DFT results

Within vdW-DF-C09, a 2D form of Br2 La1 Zr1 (R3m) (thickness of 3 layers) (remark: doubtful) is found to have a work function Φ of 4.24 eV.